VOF (vanadium(III) oxyfluoride) in Pna2₁ | r2SCAN+rVV10 | largest atomic magnetic moment: 1.52 μ_B | magnetization: 0.73 T | E(lowest non-FM order) − E(FM): 29 meV per magnetic atom
SrAcMnFeO₆ in P4/nmm | r2SCAN+U | largest atomic magnetic moment: 3.81 μ_B | unsigned degree of spin polarisation at E_F: 100 % | E(lowest non-FM order) − E(FM): 7 meV per magnetic atom
K₂CuF₄ (potassium tetrafluorocuprate(II)) in Cmce | DFT-r2SCAN (remark: the magnetic order is undecided) | largest atomic magnetic moment: 0.76 μ_B | magnetization: 0.11 T | E(lowest non-FM order) − E(FM): 0.0 meV per magnetic atom
lanthanum iron oxide La₄Fe₃O₁₂ in C2 | r2SCAN+U | largest atomic magnetic moment: 4.00 μ_B | magnetization: 0.44 T
Ti2ReO6 in P42/mnm | DFT-r2SCAN (remark: the magnetic order is undecided) | largest atomic magnetic moment: 0.53 μ_B | magnetization: 0.00 T | unsigned degree of spin polarisation at E_F: 0.0 % | E(lowest non-FM order) − E(FM): -4 meV per magnetic atom
rubidium cobalt sulfide RbCoS₂ in I4̄m2 | DFT-r2SCAN | largest atomic magnetic moment: 2.23 μ_B | magnetization: 0.00 T | unsigned degree of spin polarisation at E_F: 0.0 % | E(lowest non-FM order) − E(FM): -214.8 meV per magnetic atom
rhodium platinum boride Rh₁₁Pt₇B₂ in Pm | DFT-r2SCAN | largest atomic magnetic moment: 0.43 μ_B | magnetization: 0.00 T | unsigned degree of spin polarisation at E_F: 0.0 % | E(lowest non-FM order) − E(FM): -1 meV per magnetic atom
lithium manganese tin oxide Li₆Mn₃Sn₅O₁₆ in P2/m | r2SCAN+U (remark: the magnetic order is undecided) | largest atomic magnetic moment: 4.23 μ_B | magnetization: 0.17 T | E(lowest non-FM order) − E(FM): -6 meV per magnetic atom
AgF₂ (silver(II) fluoride) in Pa3̄ | DFT-PBE | largest atomic magnetic moment: 0.55 μ_B | magnetization: 0.28 T | unsigned degree of spin polarisation at E_F: 79 % | E(lowest non-FM order) − E(FM): 11 meV per magnetic atom [observed: AgF2 (orthorhombic, Pbca): ordered moment 0.66 μB (for Ag, 4.2 K)]
B2 MnNi in Pm3̄m | DFT-r2SCAN | largest atomic magnetic moment: 3.78 μ_B | magnetization: 2.25 T | unsigned degree of spin polarisation at E_F: 40 % | E(lowest non-FM order) − E(FM): 17 meV per magnetic atom
rubidium ruthenium oxide Rb₄RuO₄ in C2/m | DFT-r2SCAN (remark: the magnetic order is undecided) | largest atomic magnetic moment: 1.00 μ_B | magnetization: 0.00 T | E(lowest non-FM order) − E(FM): -1 meV per magnetic atom
lanthanum bismuth manganese oxide LaBiMn₂O₆ in Cc | r2SCAN+U | largest atomic magnetic moment: 3.46 μ_B | magnetization: 0.77 T | unsigned degree of spin polarisation at E_F: 100 % | E(lowest non-FM order) − E(FM): 59 meV per magnetic atom